Computed values

| crystal | symmetry | system | method | remark | result | observed |
|---|---|---|---|---|---|---|
| rhombohedral As2 B4 P1 Sb1 | R3m | biaxial ε$_∥$ = +0.5%, (11-20) plane | DFT-PBEsol | - | wavenumber of the lowest-lying optical phonon at the Brillouin zone centre (negative if imaginary) 89.67 cm^-1 | - |
| 2H-ZnS | - | -2.4% uniaxial strain parallel to [11-20] | hybrid DFT (HSE06) | - | calculated direct gap E$_g$,dir 3.231 eV | unstrained ZnS (2H, P63mc): band gap = 3.91 eV (2 K, gap at Gamma) |
| monoclinic Ga1 N2 Y1 | P2/m | - | DFT (r2SCAN) | without LO-TO splitting | maximum zone-center phonon frequency (no LO-TO splitting) 726 cm^-1 | - |
| monoclinic Br5 I1 La2 | Cm | - | HSE06+D3(BJ) | - | mean atomic volume 31 A^3/atom | - |
| monoclinic Cl4 F2 Rb2 Sn1 | C2/m | - | AM05 | - | ΔH$_f$ -2.1 eV per atom | - |
| alpha-quartz GeO$_2$ | P3$_1$21 | biaxial ε$_∥$ = +1.5%, (0001) plane | SG4 | - | calculated direct gap E$_g$,dir 3.498 eV | unstrained GeO2 (hexagonal, quartz type, P3121): band gap = 6.6 eV |
| monoclinic Ac1 In1 Se2 | P2$_1$/m | - | hybrid DFT (HSE06) | - | calculated direct gap E$_g$,dir 2.133 eV | - |
| cubic Cu1 Nb1 Ti2 | Fm-3m | - | HISS+SOC | - | calculated energy gap 0.0 eV | - |
| wurtzite MgSe | P6$_3$mc | - | DFT (r2SCAN) | - | wavenumber of the lowest-lying optical phonon at the Brillouin zone centre (negative if imaginary) 60.29 cm^-1; average electronic part of the relative permittivity 4.235; n$_{avg}$ (long-wavelength limit, mean over directions) 2.058; optical birefringence (extraordinary minus ordinary) 0.023 | MgSe (rock salt, Fm-3m): refractive index = 2.44 (at 589 nm); MgSe (rock-salt, Fm-3m): electronic permittivity = 5.95 |
| orthorhombic Ir5 Ru1 | Cmmm | biaxial ε$_∥$ = +3%, (001) plane | DFT (r2SCAN) | - | maximum distance from Ru to its first-shell neighbors 2.768 Å; lattice strain perpendicular to the (001) planes -2.279 % | - |
| Li3SeF | Pm-3m | - | DD-RSH-CAM | - | calculated direct gap E$_g$,dir 6.045 eV | - |
| hexagonal Au1 Bi1 Sr1 | P-6m2 | - | PET-OMat-S (machine-learned potential) | without LO-TO splitting | maximum zone-center phonon frequency (no LO-TO splitting) 121 cm^-1 | - |